hexagonal cerium disilicide (CeSi2) in P6/mmm was studied in r²SCAN, where its shear elastic modulus equals 52 GPa and its elastic modulus (E) equals 132 GPa. orthorhombic Ac2S5Zr in Pbam was studied in r²SCAN, where its shear elastic modulus equals 33 GPa and its elastic modulus (E) equals 86 GPa.